At the r²SCAN+rVV10 level, Bi2GaSbTe6 (Pm) shows an average distance from the Ga site to its 6 nearest neighbors of 2.977 angstrom. At the LDA level, Fe2PtGa3 (P4/mmm) shows a net magnetic moment μ of 0.00 μB per atom. At the LDA level, A15 Ta3Sn shows an electronic density of states near the Fermi level (within about 0.2 eV) of 1.080 states/eV per atom. According to PBEsol, NaScTi2O6 (R3) has a K_0 of 151 GPa. According to r2SCAN, CoSi2 (C2/m) has a computed band gap E_g of 0.00 eV. According to LDA, BaRh3Zn2 (P6/mmm) ((0001) biaxial strain, ε = -1.2%) (remark: doubtful: the average over energy may be far from the value at the Fermi level itself, and can even change the other way) has an electronic density of states near the Fermi level (within about 0.2 eV) of 1.089 states/eV per atom. According to PBEsol, ZrW2 (P63/mmc) (in the TiW2 lattice) has a K_0 of 294 GPa. According to r2SCAN, Hf2Pd3Au4 (C2/m) (under uniaxial strain of +0.8% in the [010] direction) has an electronic density of states near the Fermi level (within about 0.2 eV) of 0.306 states/eV per atom, a strain-induced change in total energy of 0.383 meV atom⁻¹ and a uniaxial tensile stress (negative in compression) of 0.822 GPa. At the PBEsol level, HfTiNi2Si2 (R3m) ((0001) biaxial strain, ε = -0.5%) shows a directional harmonic mean hole mass ⟨1/m_h*⟩⁻¹ of 0.924 m₀, a strain-induced change in total energy of 0.821 meV atom⁻¹ and a ⟨σ_∥⟩ (tension positive) of -1.683 GPa. At the r²SCAN+SOC level, TaPbSe2 (P63/mmc) shows an enthalpy of formation of -0.76 eV per atom. According to r2SCAN, Ba3Au4In2 (C2/m) has an enthalpy of formation of -0.73 eV per atom. According to PBEsol, Mg3Ga2O6 (R3m) (remark: without LO-TO splitting) has a highest optical phonon frequency at Γ of 680 cm-1. According to PET-MAD-S 1.6 (machine-learned potential), Ca2GeS4 (P21/m) (-2.4% uniaxial strain along [001]) has a V/N of 22.8 Å3/atom. According to LDA, MgLaNi2Ga2 (P-3m1) (+2.4% biaxial strain in the (0001) plane) (remark: doubtful) has a strain-induced change in total energy of 12.47 meV atom⁻¹. At the LDA level, In4Ga2Te3Se3 (P3m1) (under 2 GPa pressure) (remark: doubtful: the gap is so narrow that the bands may be crossed or inverted) shows a computed smallest direct gap of 0.119 eV. At the PBEsol level, Sc6WO12 (R-3) (under 1.5 GPa pressure) (remark: doubtful) shows an electron band mass of 3.98 m₀. At the PBEsol level, Pd5AuSn4 (Immm) shows an electronic density of states near the Fermi level (within about 0.2 eV) of 0.374 states/eV per atom. According to r2SCAN, Ti6Al2P (P-62m) has an enthalpy of formation of -0.62 eV per atom. At the HSE12s level, CS2 (Cmce) (under 2 GPa pressure) shows a computed band gap E_g of 3.55 eV. According to SCAN, α-NbPd3 ((001) biaxial strain, ε = -2.4%) has an average v_F of 4.873 10⁵ m/s, a strain-induced change in total energy of 19.15 meV atom⁻¹ and a ⟨σ_∥⟩ (tension positive) of -8.824 GPa. According to rev-vdW-DF2, BiI2 (C2/m) has a K_0 of 13 GPa. At the r²SCANh level, Pb3S2Te (C2/m) (Immm ordered phase) shows a computed band gap E_g of 0.89 eV. According to EAM (force field), Co5CuAg6 (Cmmm) has a V/N of 14.4 Å3/atom. According to PBEsol+D3, Li2PbF6 (R3) has an enthalpy of formation of -2.43 eV per atom.